Simulation summary

Formula & Space group & System & Method & Remark & Result & observed \\
\hline
intermetallic Cr$_2$Ir$_2$CoNi & P-1 & m/n superlattice, m = 2, n = 2 & r2SCAN & - & DOS near E$_F$ (about ±0.4 eV) 0.891 states/eV per atom & - \\
intermetallic NbNi$_2$ & Immm & - & WC & - & V/N 12.7 Å3/atom & - \\
potassium ruthenium oxide (KRuO$_3$) & Pm-3m & - & r2SCAN & - & DOS near E$_F$ (about ±0.4 eV) 0.726 states/eV per atom & - \\
CsRbCu$_2$SSe & Cm & m/n superlattice, m = 2, n = 2 & AM05 & doubtful: it includes the strain energy of another functional's geometry & ΔE$_f$ -0.70 eV atom⁻¹ & - \\
rutile GeO$_2$ & - & - & HSE06 & - & strong-absorption edge at α = 10 × 10⁴ cm⁻¹ 6.255 eV; reflectance R at λ = 589 nm 9.305 %; optical constant n at 589 nm 1.878; extinction coefficient at 589 nm 0.000; optical constant n at 193 nm 2.110; extinction coefficient at 193 nm 0.174 & refractive index 2.016 (crystalline, 6-coordinated Ge, at 589 nm, mean over crystal directions if anisotropic) \\
CuInSeS & P-4 & m/n superlattice, m = 2, n = 2 & r2SCAN & doubtful: the gap is so narrow that the bands may be inverted & reciprocal of the direction-averaged inverse hole effective mass 0.135 m_0 & - \\
yttrium bismuth indium oxide (YBiIn$_2$O$_6$) & P-3m1 & m/n superlattice, m = 1, n = 1 & LDA & - & electron effective mass m* 0.44 m_0 & - \\
RhSiS & P2$_1$/c & - & SOGGA11 & - & DOS near E$_F$ (about ±0.4 eV) 0.194 states/eV per atom & - \\
KGaOS & Pmm2 & - & LAK & doubtful: it includes the strain energy of another functional's geometry & ΔE$_f$ -1.47 eV atom⁻¹ & - \\
intermetallic Nb$_2$Cr$_3$Co & R-3m & - & MACE-MPA-0 (machine-learned potential) & - & elastic stiffness c44 71.14 GPa; Poisson's ratio (Voigt–Reuss–Hill average) 0.332; polycrystalline longitudinal elastic wave velocity v$_l$ 5.964 km s⁻¹; transverse sound velocity v$_t$ of the polycrystalline aggregate 2.990 km s⁻¹; elastic Debye temperature θ$_D$ 417.5 K & - \\
barium magnesium antimonide (BaMg$_2$Sb$_2$) & I4/mmm & - & r2SCAN & - & calculated band-gap energy 0.73 eV & - \\
potassium indium gallium sulfide (K$_2$InGaS$_4$) & P1 & m/n superlattice, m = 2, n = 2 & PET-OMat-S (machine-learned potential) & - & bulk modulus B 10 GPa & - \\
Hf3N & R-3c & - & PBEsol & - & ΔE$_f$ -1.05 eV atom⁻¹ & - \\
La$_2$FeIrPd$_2$Sb$_4$ & P2$_1$/m & m/n superlattice, m = 2, n = 2 & r2SCAN & - & ρ$_{calc}$ 9.350 g/cm3; average distance from each atom to its closest neighbor 2.734 Å; unit-cell parameter a 9.190 Å; lattice parameter b 4.601 Å; unit cell dimension c 10.30 Å; angle between the a and c axes of the conventional cell 90.19 ° & - \\
Rb2ZrI3Br3 & R-3m & 2 + 2 superlattice & HSE06 & - & ρ$_{calc}$ 3.916 g/cm3; average distance from each atom to its closest neighbor 2.991 Å; unit-cell parameter a 8.141 Å; unit cell dimension c 39.12 Å; average distance between each I atom and its closest neighbour 2.875 Å; average distance between each Br atom and its closest neighbour 2.609 Å & - \\
CoNiPdInSb & Pmc2$_1$ & m/n superlattice, m = 2, n = 2 & PBEsol & - & V/N 16.1 Å3/atom & - \\
ordered Cr$_3$Sn$_{0.5}$Ge$_{0.5}$ & P-6m2 & m/n superlattice, m = 1, n = 1 & PBEsol & - & V/N 12.8 Å3/atom & - \\
PbMgSeTe & P6$_3$mc & - & AM05 & - & reciprocal of the direction-averaged inverse hole effective mass 0.534 m_0 & - \\
intermetallic MgNd$_2$CoCd & P4/mmm & - & MVS & doubtful & calculated band-gap energy 0.00 eV & - \\
CaYPd$_4$Si$_2$P$_2$ & Pmn2$_1$ & m/n superlattice, m = 2, n = 2 & PBEsol & - & DOS near E$_F$ (about ±0.4 eV) 0.411 states/eV per atom & - \\
W2IrPt & P2/m & 2 + 2 superlattice & r2SCAN & - & mean nearest-neighbour (NN) distance of platinum for a coordination number of 12 2.786 Å; mean nearest-neighbour (NN) distance of iridium for a coordination number of 12 2.767 Å & - \\
La$_2$Ir$_3$NiAs$_2$P$_2$ & P-4m2 & m/n superlattice, m = 1, n = 1 & r2SCAN & - & ρ$_{calc}$ 10.59 g/cm3; average distance from each atom to its closest neighbor 2.569 Å; unit-cell parameter a 4.284 Å; unit cell dimension c 9.613 Å; mean nearest-neighbour (NN) distance of phosphorus for a coordination number of 4 2.432 Å; mean nearest-neighbour (NN) distance of arsenic for a coordination number of 4 2.476 Å & - \\
FeCo2Ni2 & P4/n & 2 + 2 superlattice & MEAM (force field) & - & G$_H$ 84.02 GPa; E$_{Hill}$ 221.1 GPa; Poisson's ratio (Voigt–Reuss–Hill average) 0.316; polycrystalline longitudinal elastic wave velocity v$_l$ 6.011 km s⁻¹; transverse sound velocity v$_t$ of the polycrystalline aggregate 3.120 km s⁻¹; elastic Debye temperature θ$_D$ 464.7 K & - \\
intermetallic LaScPd$_2$In$_2$ & P-3m1 & - & r2SCAN & - & DOS near E$_F$ (about ±0.4 eV) 0.630 states/eV per atom & - \\